## amorphous indium-zinc oxide (5:1 In:Zn), O atom (neighbours In at 2.12 Å (which has 6 O), In at 2.19 Å (5 O), In at 2.27 Å (6 O)), no defects, quench #4, broadening = 1 eV, energy calibrated to expt. ZnO peak
LAK with a full core hole on r²SCAN geometries results
remark: not checked against measurements; a learned potential made the glass
σ_peak (O K-edge absorption, 1st of 3 peaks): 0.86 Mb
X-ray absorption cross-section σ at the 2nd of 3 O K-edge peaks: 0.98 Mb
peak absorption cross section σ_peak at the oxygen K edge (3rd peak out of 3): 0.28 Mb

## underdense amorphous InGaZnO₄ of density 5.53 g/cm³, O atom (neighbours Ga at 1.87 Å (which has 4 O), Zn at 1.89 Å (4 O), In at 2.06 Å (5 O); 3.23 Å from the defect) at an O vacancy (charge 0; the missing O was bonded to 1 Ga and 3 Zn; nearest metals Zn at 1.7 Å, Ga at 1.8 Å, Zn at 2.2 Å, Zn at 3.3 Å and Zn at 3.5 Å), broadening of 1 eV, energy axis shifted so the ZnO peak matches experiment
r²SCAN with half a core hole results
remark: not checked against measurements; a learned potential made the glass
σ_peak (O K-edge absorption, 1st of 4 peaks): 0.63 Mb
X-ray absorption cross-section σ at the 2nd of 4 O K-edge peaks: 0.85 Mb
peak absorption cross section σ_peak at the oxygen K edge (3rd peak out of 4): 1.09 Mb
O K-edge NEXAFS peak height (absolute cross section, 4th of 4 peaks): 0.46 Mb